DFT results

| formula | symmetry | system | theory | remark | result | measured |
|---|---|---|---|---|---|---|
| Pt5InAs | P4/mmm | neutral platinum on the arsenic site, relative to the pure elements, supercell of 28 atoms | MACE-MPA-0 (machine-learned potential) | - | formation energy 1.92 eV | - |
| ferroelectric LiNbO3 | R3c | (11-20) surface, 7.8 Å film | DFT (PBE) | - | IP 7.17 eV | - |
| NaHgH3 | Pm-3m | - | WC | - | cell volume per atom 12.1 A^3/atom | - |
| W2PN3 | Cm | - | DFT (PBEsol) | - | B_0 299 GPa | - |
| pyrite-type palladium diarsenide | - | - | optB88-vdW | doubtful: it includes the strain energy of another functional's geometry | E_form -0.28 eV/atom | - |
| Bi3Se4 | R-3m | - | DFT (LDA) | doubtful | average DOS within approximately ±0.4 eV of the Fermi level 0.351 states/eV per atom | - |
| molybdenum tetraboride | Immm | (110) slab, 10.2 Å thick film | DFT (PBE) | - | mean NN distance 1.832 Å; film thickness measured between the outermost atomic centers 8.225 Å; shortest interatomic contact 1.676 Å | - |
| rock-salt hafnium monocarbide | - | (001) slab, 4.6 Å thick film | rVV10 | doubtful: it includes the strain energy of another functional's geometry | specific surface energy 2.06 J/m2 | HfC (phase not stated): mean surface energy = 1.825 J/m² (1773 K, multiphase equilibrium) |
| potassium chromium disulfide | R-3m | neutral chromium vacancy, supercell of 28 atoms | DFT (PBE) | - | mean outward NN displacement Δr around the defect 0.267 Å; largest displacement of a host atom 0.289 Å | - |
| LaSiGeNbO8 | I-4m2 | - | DFT (r2SCAN) | doubtful | directionally averaged hole effective mass (harmonic mean) 1.133 mₑ | - |
| ordered Mg0.5Zn0.5Se | P-4m2 | substitutional iron impurity at the magnesium site, Fe doping level: 25% | hybrid DFT (HSE06) | doubtful | calculated largest energy gap near the Fermi level 2.563 eV | - |
| cubic SrTiO3 | Pm-3m | Rb substituting for Sr, 1 in 8 | PW91 | doubtful: it includes the strain energy of another functional's geometry | substitution energy E_sub 4.79 eV | - |